Computed values

r2SCAN+rVV10 gives polar orthorhombic (Pca21) Hf0.5Zr0.5O2 with Ba on 3.12% of the cation sites and compensating vacancies on 1.56% of the O sites ((111) film at -3% biaxial strain, one quasi-random Zr16Hf15BaO63 cell, lowest unconstrained path found for polarization reversal in 32 formula units) (remark: not checked against measurements) a polarisation switching barrier of 21.6 meV per formula unit.